Simulation summary

Compound; Symmetry; Method; V/N [Å³/atom]
trigonal Pt₂PdNi₃; No. 156; DFT (PBEsol); 13